DFT results

In2Ga4P3Sb3 [Pmm2] / r2SCAN+D4 / density of electronic states g(E) within roughly 0.4 eV on either side of the Fermi level 0.027 states/eV per atom
TaMoS2Te2 [P-6m2] / LDA (remark: doubtful) / density of electronic states g(E) within roughly 0.4 eV on either side of the Fermi level 0.553 states/eV per atom
monoclinic HfTi3Si4 [Pm, No. 6], Al_{Si} defect (site 1 of 4), 6.25% Al / r²SCAN / density of electronic states g(E) within roughly 0.4 eV on either side of the Fermi level 0.377 states/eV per atom
TaMoN2 [P63/mmc], O substituting for N, 25% O / PBEsol / density of electronic states g(E) within roughly 0.4 eV on either side of the Fermi level 0.283 states/eV per atom
orthorhombic VMoB4 [Pmmm, No. 47], Nb_{V} defect, 1 in 4 / PBEsol / density of electronic states g(E) within roughly 0.4 eV on either side of the Fermi level 0.446 states/eV per atom
Sn2Ge2S4Te3Se, 2D slab / revPBE+D3 / density of electronic states g(E) within roughly 0.4 eV on either side of the Fermi level 0.407 states/eV per atom
trigonal Ga2AsSb [P3m1, No. 156], S_{As} defect, 25% S / r2SCAN+D3(BJ) / density of electronic states g(E) within roughly 0.4 eV on either side of the Fermi level 0.192 states/eV per atom
trigonal HfTiMo2S4Te4 [P3m1, No. 156] / LDA / density of electronic states g(E) within roughly 0.4 eV on either side of the Fermi level 0.428 states/eV per atom
CoNiSi4 [P4/mmm], Fe substituting for Co, 1 in 4 / PBEsol / density of electronic states g(E) within roughly 0.4 eV on either side of the Fermi level 0.230 states/eV per atom
orthorhombic TiTaSiGe [Pmm2, No. 25], Al_{Ge} defect, 25% Al / r²SCAN / density of electronic states g(E) within roughly 0.4 eV on either side of the Fermi level 0.450 states/eV per atom
orthorhombic hafnium mononitride [Immm, No. 71] / LAK / density of electronic states g(E) within roughly 0.4 eV on either side of the Fermi level 0.291 states/eV per atom
ZrTiN2 [P-6m2], Ta substituting for Zr, 11.1% Ta / rev-vdW-DF2 / density of electronic states g(E) within roughly 0.4 eV on either side of the Fermi level 0.341 states/eV per atom
tetragonal CsMn2P2 [I4/mmm, No. 139], neutral V_{Mn} defect, 25-atom cell / r²SCAN / density of electronic states g(E) within roughly 0.4 eV on either side of the Fermi level 0.426 states/eV per atom / spin polarisation near the Fermi level -37.92 % / total spin magnetic moment of the cell 18.21 μB / largest local spin magnetic moment μ_spin 2.104 μB
tetragonal ScTaFeCo [P4mm, No. 99], neutral Co_{Ta} defect, 32-atom cell / r²SCAN / density of electronic states g(E) within roughly 0.4 eV on either side of the Fermi level 0.587 states/eV per atom / spin polarisation near the Fermi level 15.40 % / total spin magnetic moment of the cell 12.96 μB / largest local spin magnetic moment μ_spin 2.141 μB
monoclinic TaWMoP3 [Cm, No. 8], C_{P} defect (next to 1 Mo, 3 Ta and 2 W), 5.56% C / PBE / density of electronic states g(E) within roughly 0.4 eV on either side of the Fermi level 0.431 states/eV per atom
rhombohedral germanium triphosphide [R-3m, No. 166], neutral V_{Ge} defect, 32-atom cell / r²SCAN / density of electronic states g(E) within roughly 0.4 eV on either side of the Fermi level 0.191 states/eV per atom
rhombohedral HfZr3TiN5 [R3m, No. 160] / revTPSS / density of electronic states g(E) within roughly 0.4 eV on either side of the Fermi level 0.344 states/eV per atom
orthorhombic Fe3CoNi2 [Pmmm, No. 47], Ga_{Ni} defect, 1 in 12 / r²SCAN / density of electronic states g(E) within roughly 0.4 eV on either side of the Fermi level 0.761 states/eV per atom / spin polarisation near the Fermi level -63.70 % / total spin magnetic moment of the cell 68.32 μB / largest local spin magnetic moment μ_spin 2.948 μB
hexagonal Zr3W2Si3 [P6_3/mcm, No. 193], neutral W_{Zr} defect, 32-atom cell / PBEsol / density of electronic states g(E) within roughly 0.4 eV on either side of the Fermi level 0.580 states/eV per atom
cubic LiRhAl2 [Fm-3m, No. 225], neutral Al_{Rh} defect, 32-atom cell / r²SCAN / density of electronic states g(E) within roughly 0.4 eV on either side of the Fermi level 0.295 states/eV per atom
orthorhombic TiNiSi2 [Pmm2, No. 25], In_{Si} defect (site 1 of 2), 1 in 16 / PBEsol / density of electronic states g(E) within roughly 0.4 eV on either side of the Fermi level 0.540 states/eV per atom
rock-salt hafnium monocarbide / r2SCAN+rVV10 / density of electronic states g(E) within roughly 0.4 eV on either side of the Fermi level 0.122 states/eV per atom
hexagonal TaV2N3 [P-6m2, No. 187] / AM05 / density of electronic states g(E) within roughly 0.4 eV on either side of the Fermi level 0.168 states/eV per atom
orthorhombic CuAlSnO4 [Imma, No. 74], N_{O} defect (2-fold site), 12.5% N / r2SCAN+D3(BJ) / density of electronic states g(E) within roughly 0.4 eV on either side of the Fermi level 0.174 states/eV per atom / spin polarisation near the Fermi level -91.40 % / total spin magnetic moment of the cell 1.055 μB / largest local spin magnetic moment μ_spin 0.352 μB